Cu2ZnSiSeS3 (space group Cm)
functional: r2SCAN meta-GGA
bulk modulus: 84 GPa

Dy3InN (space group Pm-3m)
functional: r2SCAN meta-GGA
bulk modulus: 96 GPa

Ti5GeSb2 (space group I4/mcm)
functional: r2SCAN meta-GGA
bulk modulus: 130 GPa

Y2V3O9 (space group P2_1)
functional: r²SCAN+U
bulk modulus: 162 GPa

Bi4CdTe7 (space group P-3m1)
functional: r²SCAN+D4
bulk modulus: 29 GPa

Ag2HgSnTeSe3 (space group Cm)
functional: r²SCAN+rVV10
bulk modulus: 39 GPa

Pr3AsBr3 (space group I4_132)
functional: r²SCAN+rVV10
bulk modulus: 38 GPa

wurtz-kesterite Li2ZnSnSe4
functional: r²SCAN+rVV10
bulk modulus: 37 GPa

cubic double perovskite Sr2AlTaO6
functional: r²SCAN+rVV10
bulk modulus: 193 GPa

La4Bi3Te (space group I4/mmm)
functional: r2SCAN meta-GGA
bulk modulus: 53 GPa

Mg4Hg11MnSe16 (space group I-42m)
functional: r²SCAN+rVV10
bulk modulus: 52 GPa

BaCu2Sb2 (space group P4/nmm)
functional: r²SCAN+rVV10
bulk modulus: 67 GPa

Li7TaO6 (space group R3)
functional: r2SCAN meta-GGA
bulk modulus: 103 GPa

CaAg2Bi2 (space group Cmcm)
functional: r²SCAN+rVV10
bulk modulus: 49 GPa

Mg8FeIn7F40 (space group C2)
functional: r2SCAN meta-GGA
bulk modulus: 90 GPa

Sb2AsSe (space group Cm)
functional: r²SCAN+D4
bulk modulus: 41 GPa